Computed values

Task: estimate the r2SCAN result for the (010) surface of Sr2YRhO6 (P21/c) (ending in O over O and Sr).
Answer: tensile surface stress averaged over directions -0.5 N/m

Q: What does r2SCAN+rVV10 with HSE06 band edges give for Mg on W's site in 2H-WSe2 (P63/mmc) (in the growth that favours it most) (remark: further charges may be stable)?
A: The formation energy with Fermi level at valence band top (charge +2) is 4.04 eV, the formation energy with Fermi level at valence band top (charge +1) is 3.74 eV, the formation energy with Fermi level at valence band top (charge 0) is 3.53 eV, the formation energy with Fermi level at valence band top (charge -1) is 3.87 eV and the formation energy with Fermi level at valence band top (charge -2) is 4.94 eV.

Q: What does r2SCAN with HSE06 band edges give for an Al_i center in monoclinic AlNbO4 (remark: further charges may be stable)?
A: The zero phonon line (hole capture at charge +1) is 3.43 eV, the relaxation energy (hole capture at charge +1) is 1.26 eV, the mean phonon energy (hole capture at charge +1) is 61 meV, the lower bound on the Huang Rhys factor (hole capture at charge +1) is 20.7, the classical barrier to nonradiative capture (hole capture at charge +1) is 0.93 eV and the emission peak if radiative (hole capture at charge +1) is 2.17 eV.

Q: What does r2SCAN give for a (100)-oriented Sc2RhCuGa4 surface (Amm2) (outermost layer half a plane of ScCu, subsurface Ga)?
A: The outer atoms move out from slab middle (Sc) is -0.46 Å and the outer atoms move out from slab middle (Cu) is -0.56 Å.

Task: estimate the r2SCAN result for the (Sc_Y + Y_Sc) defect complex in Y7ScO12 (C2/c) (charge: 0).
Answer: energy to exchange two nearby atoms 0.03 eV

Task: estimate the r2SCAN result for a (110)-oriented MgPd2Cu surface (Fm-3m) (outermost layer MgPd2Cu, subsurface MgPd2Cu).
Answer: surface energy 1.4 J/m2

Task: estimate the r2SCAN result for a (110)-oriented Ca2SnO4 surface (Pbam) (outermost layer Ca, subsurface O).
Answer: surface energy 1.5 J/m2

Task: estimate the r2SCAN result for a (010)-oriented Hf3TiO8 surface (P-1) (outermost layer 2 O, subsurface 2 O and 2 Hf).
Answer: surface energy 1.5 J/m2

Task: estimate the r2SCAN+U result for a (110)-oriented Co4B6O13 surface (I-43m) (outermost layer half a plane of B, subsurface 2 O, from the bulk band edges).
Answer: ionization potential 7.3 eV

Q: What does r2SCAN with HSE06 band edges give for a Mg_i center in CaTi2O4-type MgAl2O4 (in the growth that favours it most) (remark: further charges may be stable)?
A: The formation energy with Fermi level at valence band top (charge +2) is -2.32 eV.

Q: What does r2SCAN+rVV10 give for Sn2SeS3 (Pmn21)?
A: The formation energy is -0.5 eV/atom.

Q: What does r2SCAN give for a (31-2)-oriented W3Al8 surface (C2/m) (outermost layer W3Al8, subsurface W3Al8)?
A: The outer atoms move out from slab middle (W) is -0.15 Å.

Q: What does r2SCAN give for a neutral O vacancy in HfZr3O8 (P1) (site 1a at 0.81 0.75 0.3, O-rich)?
A: The unrelaxed formation energy is 6.48 eV and the change of net moment is 0.0 μB.

Q: What does r2SCAN give for manganese dissolved at low concentration in CaPt2 (P63/mmc) (remark: it replaces Pt)?
A: The heat of solution at saturation is 0.10 eV, the change of volume is 0.5 Å³ per solute atom and the solute moment is 4.0 μB.

Task: estimate the r2SCAN result for calcium dissolved at low concentration in L12 ScAl3 (remark: it replaces Sc).
Answer: heat of solution at saturation 0.59 eV and change of volume 8.4 Å³ per solute atom

Task: estimate the HSE06 result for a La_W center in La6WO12 (R-3).
Answer: transition level above valence band (-2/-3) 0.85 eV and transition level below conduction band (-2/-3) 3.72 eV

Task: estimate the r2SCAN result for a dilute Cr solute in IrO2 (P42/mnm) (remark: it replaces Ir).
Answer: heat of solution at saturation 0.06 eV, change of volume -2.8 Å³ per solute atom and solute moment 2.2 μB

Q: What does r2SCAN with HSE06 band edges give for a N_O center in Zn2OS (I-42d) (in the growth that favours it most)?
A: The formation energy with Fermi level at valence band top (charge +1) is 2.25 eV, the formation energy with Fermi level at valence band top (charge 0) is 2.16 eV and the formation energy with Fermi level at valence band top (charge -1) is 3.18 eV.

Q: What does HSE06 give for the (Se_Si–Al_Si) defect complex in Si?
A: The binding energy (positive if they attract) (Al_Si(-1) + Se_Si(+2) → Al_Si–Se_Si(+1)) is 1.50 eV and the binding energy (positive if they attract) (Al_Si(-1) + Se_Si(+1) → Al_Si–Se_Si(0)) is 1.11 eV.

Q: What does r2SCAN give for a configurationally random alloy of Ta2.25Ru0.75N5 (Cmcm)?
A: The mean sizes of spin moments in atomic spheres (Ru) is 0.42 μB.

Task: estimate the r2SCAN with HSE06 band edges result for a S_i center in Mg4CdS5 (I-4m2).
Answer: unpaired electrons (charge +1) 1, unpaired electrons (charge 0) 0.00 and unpaired electrons (charge -2) 0.00

Task: estimate the r2SCAN+rVV10 with HSE06 band edges result for a V_Se center in Mg3HgSe4 (P-43m) (in the growth that favours it most) (remark: further charges may be stable).
Answer: formation energy with Fermi level at valence band top (charge +2) 0.09 eV, formation energy with Fermi level at valence band top (charge +1) 1.74 eV and formation energy with Fermi level at valence band top (charge 0) 2.34 eV

Q: What does r2SCAN with HSE06 band edges give for an As_Al center in CuPt-ordered GaAlAs2?
A: The zero phonon line (hole capture at charge 0) is 0.97 eV, the relaxation energy (hole capture at charge 0) is 0.13 eV, the mean phonon energy (hole capture at charge 0) is 28 meV, the lower bound on the Huang Rhys factor (hole capture at charge 0) is 4.8, the classical barrier to nonradiative capture (hole capture at charge 0) is 1.30 eV and the emission peak if radiative (hole capture at charge 0) is 0.84 eV.

Q: What does r2SCAN+rVV10 give for PtGe2Te2Se2 (C2/m)?
A: The calculated layer band gap is 1.04 eV, the calculated layer least direct gap is 1.22 eV and the calculated layer band gap with spin-orbit coupling is 0.97 eV.

Task: estimate the r2SCAN result for a (111)-oriented V3Sn surface (Pm-3n) (outermost layer half a plane of V, subsurface Sn).
Answer: outer atoms move out from slab middle (V) -0.24 Å

Task: estimate the r2SCAN with HSE06 band edges result for a F_O center in AgZnPO4 (P21/c) (site 4e at 0.07 0.12 0.19, in the growth that favours it most).
Answer: formation energy with Fermi level in mid gap 1.42 eV

Q: What does r2SCAN give for a (101)-oriented HfVSi surface (P4/nmm) (outermost layer half a plane of Hf, subsurface V)?
A: The work function is 3.4 eV.

Q: What does HSE06 give for the (P_Si–F_O) defect complex in HfSiO4 (I41/amd) (remark: the host may rearrange around F_O(-1))?
A: The binding energy (positive if they attract) (F_O(-1) + P_Si(+1) → F_O–P_Si(0)) is 2.08 eV.

Q: What does r2SCAN+rVV10 with HSE06 band edges give for a N_Se center in InSiSe3 (C2/m) (site 4i at 0.14 0 0.92, in the growth that favours it most)?
A: The formation energy with Fermi level at valence band top (charge +1) is 2.63 eV, the formation energy with Fermi level at valence band top (charge 0) is 2.72 eV and the formation energy with Fermi level at valence band top (charge -1) is 2.95 eV.

Task: estimate the r2SCAN+U result for a (100)-oriented Rb2Ni(H2P2O7)2·2H2O surface (P-1) (outermost layer O, subsurface H).
Answer: outer atoms move out from slab middle (O) 0.03 Å

Task: estimate the r2SCAN with HSE06 band edges result for a F_Se center in BaCuSeF (P4/nmm) (in the growth that favours it most) (remark: further charges may be stable).
Answer: formation energy with Fermi level in mid gap 1.84 eV

Task: estimate the r2SCAN with HSE06 band edges result for N on O's site in Ti3Sn7O20 (Cmmm) (site 4h at 0.19 0 0.5).
Answer: unpaired electrons (charge 0) 1 and unpaired electrons (charge -1) 0.00